{"compound": "HfZrN2", "space_group": "C2/m", "system": "(010) surface, 4.7 Å film", "method": "GGA-PBEsol", "work function [eV]": 3.7}
{"compound": "(11-20) VTa2NbC4 surface", "space_group": "R-3m, #166", "system": "6.2 Å film", "method": "GGA-PBEsol", "work function [eV]": 4.2}